Computed values

1. ScAlN2 in R3m, (11-20)-oriented surface, 8.2 Å film: HSE06 electron affinity χ 1.96 eV
2. Al2In2Sb3N in Cmm2: PBE E_form -0.03 eV atom⁻¹
3. NaLiAl2O4 in C2/m, (010)-oriented surface, 5.7 Å film: PBE theoretical E_g 3.58 eV
4. Si (silicon): GFN1-xTB (tight binding) highest zone-center phonon frequency of the computed cell 439.9 cm^-1
5. TiCoSi in Pnma, (100)-oriented surface, 12.1 Å film: PBE density of states within about 0.2 eV of the Fermi energy 0.900 states/eV per atom
6. W2Mo5 in C2/m, (001)-oriented surface, 15.7 Å film: PBE average nearest-neighbour interatomic distance 2.663 Å, film thickness measured between the outermost atomic centers 14.52 Å, shortest interatomic distance d_min 2.569 Å
7. Al (aluminum), (110)-oriented surface, 8.5 Å film: vdW-DF-cx surface energy 1.33 J/m² [measured: Al (Fm-3m): mean surface energy = 0.98 J/m² (crystal-vapor)]
8. In2GaSb3 in P3m1, Vac_{Sb}^{0} center (next to 4 In), 24-atom cell: PBEsol mean outward relaxation of the nearest neighbours around the defect -0.327 Å, maximum host-atom displacement 0.976 Å
9. HfZrS3O in Amm2: PBE density of states within about 0.4 eV of the Fermi energy 0.065 states/eV per atom
10. δ-H4NBr, (110)-oriented surface, 8.4 Å film: r²SCAN IP 5.79 eV
11. KTiSe2 in R3m, (11-20)-oriented surface, 3.7 Å film: MACE-MPA-0 (machine-learned potential) surface energy 0.16 J/m²
12. alpha-cristobalite-like carbon dioxide, Sb_{C} center, 25% Sb: PBEsol+D3(BJ) total spin moment m_s of the cell 0.989 μ_B, maximum local spin moment 0.222 μ_B